Calculated properties

crystal; space group; method; shear modulus [GPa]; modulus of elasticity in tension [GPa]
GaAl6Sb7; I-4m2; r2SCAN+rVV10; 33; 82
CsPr5Ru9Ir3Si10Sb2; Pmm2; r²SCAN; 64; 157
MoSb2O6(SO4)2; R-3; r2SCAN+rVV10; 47; 107
Sr3Pt2Sb2HI; R3m; r2SCAN+rVV10; 26; 66